First-principles data

## acetylacetone (enol) adsorbed on hydroxylated α-Al2O3(1-102), with 4.1 terminal OH and 4.1 bridging OH per nm², coverage 0.82 per nm², intact
r²SCAN+rVV10 results
remark: at best metastable, as a reacted form is lower in r2SCAN+rVV10
shortest bond from adsorbate O to surface Al: 1.86 Å
shortest hydrogen bond (O-H···O, from the adsorbate's H to the acceptor): 1.59 Å